DFT results

formula; symmetry; system; functional; remark; result
Zr3C2N; P-3m1; (0001) surface, ending in half a plane of N over Zr; DFT-r2SCAN; -; outward displacement of the outermost N atoms relative to the slab centre -0.36 Å
(100)-oriented CaPdSn surface; Pnma; Ca-terminated, with Sn beneath; DFT-r2SCAN; -; mean tensile surface stress (τ_11 + τ_22)/2 0.8 N/m
beta-N4Si3; -; Pd_Si, growth conditions giving the lowest defect formation energy; r2SCAN with HSE06 band edges; -; defect formation energy at mid-gap 6.65 eV
(21-30)-oriented Ni20P13Y6 surface; P-6; YNiP-terminated, with NiP and P beneath; DFT-r2SCAN; -; work function φ 4.2 eV
CuxAg1−xGaTe2 (x = 0.1); I-42d; random alloy; r2SCAN+rVV10; -; volume 30 Å3/atom
As2CaZn2; P-3m1; O_As, growth conditions giving the lowest defect formation energy; r2SCAN with HSE06 band edges; -; defect formation energy at mid-gap 2.04 eV
(110)-oriented Al2NiOTi3 surface; Fd-3m; terminated by a half layer of Al, with 2 Ti beneath and, on the other side, terminated by a half layer of Al, with Ti2NiAl2O beneath; DFT-r2SCAN; -; "mean E_surf 2.23 J m⁻²; mean surface stress (f_xx + f_yy)/2 (tension positive) 1.9 N/m"
(10-1)-oriented Ba2BiO4 surface; P1; terminated by a half layer of BiO2, with Ba beneath, from the bulk band edges; DFT-r2SCAN; -; electron affinity χ 2.8 eV
Br6SrTh; Pmma; Li_Sr; r2SCAN+rVV10 with HSE06 band edges; further charges may be stable; "no. of unpaired e⁻ (charge +1) 0.00; no. of unpaired e⁻ (charge 0) 1; no. of unpaired e⁻ (charge -1) 0.00"
MgPd2PtO6; Cmmm; Mg vacancy, in equilibrium with the phases into which the crystal would decompose; r2SCAN with HSE06 band edges; -; "charge-state 0 formation energy (E_F at the VB maximum) 2.50 eV; charge-state -1 formation energy (E_F at the VB maximum) 2.52 eV; charge-state -2 formation energy (E_F at the VB maximum) 2.56 eV"
(001)-oriented ThCr2Si2-type Ir2Si2Tb surface; -; terminated by a half layer of Tb, with Si beneath; DFT-r2SCAN; -; outward displacement of the outermost Tb atoms relative to the slab centre -0.35 Å
(110)-oriented CdCsLiO7P2 surface; Pmc21; terminated by 2 Cs, with O beneath; DFT-r2SCAN; -; "E − E_VBM of occupied surface states 0.43 eV; energy of the lowest unoccupied surface state below the CBM 0.31 eV; mean tensile surface stress (τ_11 + τ_22)/2 -0.1 N/m"